HP-Bi2O3(10-11) surface in P31c / r2SCAN+rVV10 / specific surface energy: 0.64 J/m2
TiPN3(22-1) surface in C2/c / DFT (r2SCAN) / specific surface energy: 1.45 J/m2
BiCu3S4(110) surface in Pmn2_1 / DFT (r2SCAN) / specific surface energy: 0.33 J/m2
TbAgGa2(131) surface in Cmcm / DFT (r2SCAN) / specific surface energy: 1.11 J/m2
Na3PdIn3O8(100) surface in C2/m / DFT (r2SCAN) / specific surface energy: 0.83 J/m2
YSb3Te6(11-20) surface in R3m / DFT (r2SCAN) / specific surface energy: 0.45 J/m2
HfCuSiAs in P4/nmm, (113) surface / DFT (r2SCAN) / specific surface energy: 1.50 J/m2
ZrInSn(116) surface in I4_1/amd / DFT (r2SCAN) / specific surface energy: 0.82 J/m2
NiAs-type MnSb(20-21) surface in P6_3/mmc / DFT (r2SCAN) / specific surface energy: 0.81 J/m2
V2Cr2C3(31-1) surface in C2/m / DFT (r2SCAN) / specific surface energy: 1.73 J/m2
Na4Pt3O8 in R-3m, (0001) surface / DFT (r2SCAN) / specific surface energy: 0.70 J/m2
Ti3NbAl2(10-11) surface in P-3m1 / DFT (r2SCAN) / specific surface energy: 2.28 J/m2
Y6VO12 in R-3, (0001) surface / DFT (r2SCAN) / specific surface energy: 0.84 J/m2
Na2LiP(0001) surface in P6_3/mmc / r2SCAN+rVV10 / specific surface energy: 0.37 J/m2
Rb2Au5In3 in C2/m, (20-1) surface / DFT (r2SCAN) (remark: perhaps lowered by a distortion) / specific surface energy: 0.43 J/m2
KCl5(301) surface in P-1 / r2SCAN+rVV10 / specific surface energy: 0.16 J/m2